r²SCAN gives LaHf₅ [P6̄2m, hexagonal] a reflectance (450 nm) of 58 %, a reflectance (550 nm) of 58 %, a reflectance (633 nm) of 59 % and a reflectance (650 nm) of 59 %.
r2SCAN+rVV10 predicts that TbAl₃Cl₁₂ [P3₁12, trigonal] has a bulk modulus of 8 GPa.
r²SCAN gives CaMgZn [Pbcm] a unscreened plasma energy of free electrons of 3.74 eV, a least unscreened plasma energy over polarisations of 3.44 eV, a lowest plasmon of 10.81 eV, a plasmonic quality −ε1/ε2 at 633 nm of 1.5, a sunlight absorbed by an opaque piece of 24 % and a daylight through a 10 nm film of 35 %.
r2SCAN+rVV10 gives KZnInBr₄ [P2₁/m, monoclinic] an electron density of states mass of 0.83 m_e, an effective density of conduction states at 300 K of 1.9e+19 per cm³, a distance to the next conduction band of 0.34 eV, a hole mass of 1.3 m_e, a hole density of states mass of 2.0 m_e and an effective density of valence states at 300 K of 7.1e+19 per cm³.
HSE gives CaPb₂I₆ [R3̄m, rhombohedral] a calculated least direct gap of 3.09 eV, a calculated band gap with spin-orbit coupling of 2.18 eV and a calculated least direct gap with spin-orbit coupling of 2.18 eV.
r2SCAN+U predicts that Ac₃Cu₂RuO₉ [C2/m, monoclinic] has a mean Bader basin volume (Cu) of 8.2 Å³, a mean Bader basin volume (Ac) of 20.3 Å³, a mean Bader basin volume (Ru) of 9.4 Å³ and a mean Bader basin volume (O) of 11.8 Å³.
r²SCAN gives La6CoRh2Pt [R3] an elastic constant (C11) of 63.0 GPa, an elastic constant (C12) of 36.8 GPa, an elastic constant (C13) of 34.3 GPa, an elastic constant (C33) of 71.3 GPa, an elastic constant (C44) of 15.6 GPa and an elastic constant (C14) of 0.2 GPa.
r²SCAN predicts that MgTaF6 [P-1] has a sizes of spin moments (with spin-orbit coupling, Ta) of 0.39 μB and a net spin moment (with spin-orbit coupling) of 0.97 μB per formula unit.
r²SCAN predicts that MoNiPt [Imm2, orthorhombic] has a quadrupole coupling size (Ni) of 10.1 MHz and a highest NQR line (Ni) of 5.49 MHz.
In experiments on ZrOsAs (P-62m), the band gap is 0 eV (C22 (Fe2P type), a metal, no gap). r²SCAN predicts that ZrOsAs [P6̄2m, hexagonal] has a calculated band gap with spin-orbit coupling of 0.00 eV.
r²SCAN predicts that CuAl2Se4 [P-42m] has a resistivity times mean free path along worst axis of 63.9 ×10⁻¹⁶ Ω m².
r²SCAN predicts that Ti₄Ni₃Ga [R3̄m, rhombohedral] has a mean Bader basin volume (Ti) of 10.7 Å³, a mean Bader basin volume (Ni) of 17.3 Å³ and a mean Bader basin volume (Ga) of 17.4 Å³.
r2SCAN+rVV10 shifted to the HSE06 gap gives Pb₄I₃Br₅ [P3m1, trigonal] an onset of direct absorption at 1 per μm of 3.49 eV, a calculated onset above band gap of 0.48 eV, an onset of direct absorption at 10 per μm of 3.94 eV, a direct absorption at 589 nm of 0.00 per μm and an efficiency of an ideal solar cell 0.5 μm thick by direct absorption of 1.7 %.
r²SCAN gives ZrVCo [Amm2, orthorhombic] a nearest neighbours (V–Co) of 2.42 Å, a nearest neighbours (V–V) of 2.43 Å and a nearest neighbours (Zr–Co) of 2.84 Å.
r²SCAN gives ZnGa₄Sn [C2/m, monoclinic] a colour CIELAB (L*) of 93, a colour CIELAB (a*) of 0.00, a colour CIELAB (b*) of -1 and a colour CIELAB (C*) of 1.
r²SCAN gives Ni₅B₂ [C2/c, monoclinic] a permittivity at 633 nm (ε1) of -7.1 and a permittivity at 633 nm (ε2) of 17.
r2SCAN+rVV10 gives Cs₂Y₂ZrS₆ [C2/m, monoclinic] a mean Bader basin volume (Cs) of 36.5 Å³, a mean Bader basin volume (Y) of 14.4 Å³, a mean Bader basin volume (Zr) of 12.6 Å³ and a mean Bader basin volume (S) of 32.6 Å³.
r2SCAN+rVV10 shifted to the HSE06 gap predicts that CsEr₃Se₅ [Pnma, orthorhombic] has a refractive index at 589 nm (along a) of 2.57, a refractive index at 589 nm (along b) of 2.61 and a refractive index at 589 nm (along c) of 2.51.
r²SCAN gives BaPdCu [P6̄m2, hexagonal] a reflectance (450 nm) of 46 %, a reflectance (550 nm) of 44 %, a reflectance (633 nm) of 41 % and a reflectance (650 nm) of 41 %.
r²SCAN gives Mg2TiPt9 [P4/mmm] a volume of 15.1 Å³ per atom.
r²SCAN predicts that Ca₂AgGa₄Al₃ [P4̄m2, tetragonal] has a wavelength (dip in reflectance) of 570 nm and a reflectance (dip in reflectance) of 53 %.
r²SCAN predicts that La4Ni3Si [Pmm2] has a formation energy of -0.41 eV per atom.
r²SCAN gives LaYCo₄ [Pmmm, orthorhombic] a nearest neighbours (Co–Co) of 2.24 Å, a nearest neighbours (Y–Co) of 3.08 Å and a nearest neighbours (La–Co) of 3.09 Å.
r2SCAN+rVV10 gives AgAsBr₄ [C2/c, monoclinic] a nearest neighbours (As–Br) of 2.42 Å and a nearest neighbours (Ag–Br) of 2.80 Å.